Calculations on the 2-cation-layer free-standing (0001) slab of hexagonal wurtzite AlN (P63mc) (2×2 cell, with 3 × (OH⁻ added on the positive face and H⁺ added on the negative face) per 33 Å² cell, faces named by its polarization as cut) with r2SCAN+rVV10 (remark: not checked against measurements; the film left that phase as it relaxed, and what it became depends on the search; the phase may yet survive in DFT) yield an average net cation charge from Bader analysis in cation layer 1, counted from the face with positive bound charge of 2.44 e and an average net cation charge from Bader analysis in cation layer 2, counted from the face with positive bound charge of 2.42 e.
With r2SCAN+rVV10, we obtain for an isolated slab with 8 metal-atom layers built from bulk ferroelectric Pca21 Hf₀.₅Zr₀.₅O₂ in the (001) orientation (polar axis along c, alternating Hf/Zr layers, uptake of 2 H₂O per 26 Å² on each face, face polarity labels taken from the as-cut slab) (remark: not checked against measurements; the film left that phase as it relaxed, and what it became depends on the search) an average net cation charge from Bader analysis in cation layer 1, counted from the face with positive bound charge of 2.69 e, an average net cation charge from Bader analysis in cation layer 2, counted from the face with positive bound charge of 2.67 e, an average net cation charge from Bader analysis in cation layer 3, counted from the face with positive bound charge of 2.66 e, an average net cation charge from Bader analysis in cation layer 4, counted from the face with positive bound charge of 2.66 e, an average net cation charge from Bader analysis in cation layer 5, counted from the face with positive bound charge of 2.66 e and an average net cation charge from Bader analysis in cation layer 6, counted from the face with positive bound charge of 2.66 e.
With r2SCAN+rVV10, we obtain for a free-standing (001) film of 6 cation layers cut from tetragonal (P42/nmc) ZrO2 (indexed on a 3.6 × 3.6 × 5.2 Å cell, at +3% biaxial strain, bare, held to its symmetry) (remark: not checked against measurements; keeps its phase only while its symmetry is held) a mean cation Bader charge QB in cation layer 1 from the surface, averaged over the upper and lower faces of 2.61 e, a mean cation Bader charge QB in cation layer 2 from the surface, averaged over the upper and lower faces of 2.67 e and a mean cation Bader charge QB in cation layer 3 from the surface, averaged over the upper and lower faces of 2.68 e.
With r2SCAN+rVV10, we obtain for a freestanding anatase (I41/amd) TiO₂ (101) slab with 4 cation layers (2×1 surface unit cell, area 39 Å², H₂O adsorbed on both sides, 4 on each) (remark: not checked against measurements) a mean cation Bader charge QB in cation layer 1 from the surface, averaged over the upper and lower faces of 2.34 e and a mean cation Bader charge QB in cation layer 2 from the surface, averaged over the upper and lower faces of 2.36 e.